Calculated properties

Task: estimate the r2SCAN+rVV10 result for a parallel bilayer of boron phosphide on WS2 with its upper layer shifted 5/12 of the cell's long diagonal from AbA Ab stacking (sites lettered from the bottom, anions in capitals, strained to a common lattice, AbA Bc is at 1/3) (remark: not checked against measurements).
Answer: energy relative to AbA Bc stacking 9.04 meV per unit cell, spacing of the atomic planes bounding the van der Waals gap 3.441 Å and potential step (top vacuum minus bottom vacuum) 133.4 mV

Task: estimate the rev-vdW-DF2 result for the band of the bend of CH bonded to two C and Hf (mixed with the rock of CH3 bonded to N; the 2nd highest in wavenumber of 5 such; 2 modes per cell) at the reacting site before the step O-Hf(C5H5)(NMe2)2* → O-HfH(C5H5)(NMe2)* + MeN=CH2 (earlier: HfCp(NMe2)3 binds at O-H and loses NMe2 as HNMe2) on α-cristobalite SiO2(101) slab bearing 4.9 single silanols (≡Si-OH) per square nanometer of surface (1.6 nm² per periodic cell) (remark: not checked against measurements).
Answer: per-cell infrared absorption intensity for light polarized normal to the surface 0.8 km/mol

Q: What does r2SCAN+rVV10 give for the etch step PF3(g) → F (on 1 Ge) + PF2 (on 1 Ge) (PF3 breaking its P-F bond) on clean germanium (100) surface with buckled dimers in a p(2×2) arrangement (A_cell = 1.28 nm²)?
A: The fluorine–phosphorus separation in the transition state for the bond that breaks is 1.94 Å.

Task: estimate the r2SCAN result for B_i in m-HfO2 (charge -1, C1 symmetry, local vibrational mode: the only one, mainly a stretch of O-B) (remark: its lab check passed, but had no case like this).
Answer: wave number within the harmonic approximation 1082 1/cm, harmonic local-mode frequency with boron-10 substituted for the defect's boron-11 atom 1115 1/cm and harmonic LVM frequency with one ¹⁶O located 1.40 Å from the defect B replaced by ¹⁸O 1060 1/cm